Simulation summary

crystal & symmetry & case & functional & remark & result \\
\hline
Cs$_{3}$RbHg$_{2}$Sn$_{2}$ & #6 & neutral vacancy on the Sn sublattice (V$_{\mathrm{Sn}}$) (site 2 of 2), supercell of 32 atoms & PBEsol & - & mean outward shift of the defect site's first shell of neighbours -0.386 Å; largest shift of a host atom 0.447 Å \\
La$_{3}$CoAl$_{3}$Sn$_{2}$ & #189 & (10$\bar{1}$0) face, 6.4 Å thick film & vdW-DF-C09 & doubtful: it includes the strain energy of another functional's geometry & surface energy 1.16 J/m2 \\
Cu$_{3}$VS$_{2}$Te$_{2}$ & #35 & substitutional Zn impurity at the Cu site (Zn$_{\mathrm{Cu}}$) (site 2 of 2), 1 out of 12 & HSE06 & - & calculated widest gap near the Fermi level 0.623 eV; calculated gap between filled and empty levels 0.330 eV; net spin moment of the cell 1 μB; largest spin moment on one atom 0.924 μB \\
ZrTiGe$_{2}$O$_{8}$ & #8 & neutral vacancy on the Ge sublattice (V$_{\mathrm{Ge}}$) (6-fold site), supercell of 36 atoms & LDA & - & net spin moment of the cell 4.002 μB; largest spin moment on one atom 0.822 μB \\